- [Ru(C6H4O2)2(OH)(H2O)]²⁻(aq), octahedral, doublet, ligand bound by 4 phenolic O; ligand, in any protonation state: catecholate: ωB97M-V/SMD//B3LYP-D4 with no outer waters intrinsic atomic orbital partial charge on ruthenium 1.25 e, mean intrinsic atomic orbital charge per catecholate ligand -1.40 e, total IAO partial charge of the H₂O ligand 0.14 e, OH ligand charge (IAO) -0.59 e, highest IAO charge on any H atom 0.431 e, Ru spin population 0.83